Calculated properties

amorphous SiO2 with 4.1 OH per nm², HfCl4 adsorbed on a full inhibitor layer of butyl(dimethylamino)dimethylsilane (bound by SiMe2(nBu)(NMe2) + H* → SiC6H15* + C2H7N; 2.1 per nm²), less one molecule per cell,, 1.45 nm² cell
functional: r2SCAN+rVV10
remark: not checked against measurements; one patch of a glass that a learned potential made; the slab has a lower form
molecular adsorption energy (negative if bound): -0.93 eV